DFT results

According to SOGGA, VTa₂B₄ [Immm, No. 71] has a formation energy of -0.83 eV atom⁻¹.
At the PET-OMat-S (machine-learned potential) level, GaAgZnSe₂S [P1, No. 1] shows a G_H of 21.63 GPa, a Young's modulus (Voigt–Reuss–Hill average) of 57.26 GPa, a Poisson's ratio (Voigt–Reuss–Hill average) of 0.323, a v_L (polycrystal) of 4.062 km s⁻¹, an isotropic aggregate V_S of 2.075 km s⁻¹ and a Debye temperature from elastic wave velocities of 240.5 K.
At the HSE level, VZnAgO₄ [I4̄, No. 82] (ε_biax = -0.8% in the (100) plane) shows an atomic volume of 15.6 A^3/atom.
At the LAK level, Cu₂PtTi [P4/mmm, No. 123] shows an atomic volume of 14.3 A^3/atom.